| Crystal | Space group | Case | Functional | Remark | Result |
|---|---|---|---|---|---|
| La2Ir4Sn3Sb | P-4m2, tetragonal | neutral interstitial oxygen (O_i), calculated in a cell of 30 atoms | GAM | - | near-Fermi-level density of states (DOS, window half-width ≈ 0.4 eV) 0.580 states/eV per atom |
| PbGe2Br6 | - | sheet | PBEsol | - | a-axis length 4.081 angstrom; unit-cell parameter b 21.41 angstrom; vertical distance between the top and bottom atoms 3.415 angstrom |
| LaSmRh4Si4 | Cmmm, orthorhombic | - | MACE-MPA-0 (machine-learned potential) | - | bulk modulus B_0 124 GPa |
| Y6TaO12 | R-3, rhombohedral | substitutional sulfur on the oxygen site (S_O) (next to 4 Y), 8.33% S-doped | HSE12s | - | near-Fermi-level density of states (DOS, window half-width ≈ 0.4 eV) 0.141 states/eV per atom |
| VNb2TaO8 | Imm2, orthorhombic | (010) surface, 10.2 Å thick layer | PBEsol | not the ground state | near-Fermi-level density of states (DOS, window half-width ≈ 0.2 eV) 0.346 states/eV per atom; spin polarisation of the electronic states near the Fermi level -9.36 %; largest local spin magnetic moment μ_spin 1.715 μB |
| Co4NiCu | R3, rhombohedral | - | PBEsol+DMFT | - | largest long-lived d-shell local moment in the paramagnetic state 1.043 μB; largest instantaneous d-shell magnetic moment 1.670 μB |
| Zn3S2Se | Cmc21 | (110) surface, 3.8 Å film | r²SCAN+SOC | - | ionisation energy 6.38 eV |
| c-Zr3N4 | I-43d, cubic | substitutional gadolinium on the zirconium site (Gd_Zr), 1 out of 12 | PBEsol | - | a-axis length 6.746 angstrom; ⟨d⟩ from the doped site to its 8 NNs 2.411 angstrom; change in average atomic volume 1.926 % |